Crystal & Case & Theory & Remark & a$_{iso}$(⁴⁵Sc) [MHz] & Axial anisotropic part b of the scandium-45 hyperfine tensor (A∥ = a + 2b) [MHz] \\
\hline
gallium nitride (GaN) & Sc$_{\mathrm{Ga}}$-Zn$_{\mathrm{Ga}}$, charge 0, spin 1/2, about Cs symmetry, nucleus: Sc with 4 N at 2.06 Å, part of the defect, 5.05 Å from the atom with the most spin & DD-PBE0 on HSE06 geometries & transition-metal guests' couplings missed their lab check & 11.5 & 2.89 \\